First-principles data

According to optB86b-vdW, S-site Cl (site 3 of 3) in ordered MoS$_{1.5}$Se$_{0.5}$ (space group P3m1) (1 in 12) (remark: doubtful: it includes the strain energy of another functional's geometry) has a substitution energy of 1.1 eV. According to r2SCAN meta-GGA, Mg-site Cu in CsCl-type MgSc (1 in 16) has a substitution energy of -0.1 eV. At the DFT-LDA level, O-site P (2-fold site) in zinc tungstate (space group P2/c) (1 in 16) (remark: doubtful: it includes the strain energy of another functional's geometry) shows a substitution energy of 7.4 eV. According to PET-MAD-S 1.6 (machine-learned potential), Al-site Si (site 7 of 8) in Al12 Hf3 Sc1 (space group P4mm) (1 in 24) has a substitution energy of 0.2 eV.